First-principles data

DFT (r2SCAN) run on As5Mn2Pr4 [P-3m1, no. 164] finished: formation energy from the elements = -1.41 eV/atom
DFT (r2SCAN) run on Au4LaMgSc2 [R-3m, no. 166] finished: formation energy from the elements = -0.79 eV/atom
r2SCAN+rVV10 run on AsCdLiS4 [I-4, no. 82] finished: formation energy from the elements = -0.59 eV/atom
DFT (r2SCAN) run on BaCu6P4 [I4/mmm, no. 139] finished: formation energy from the elements = -0.36 eV/atom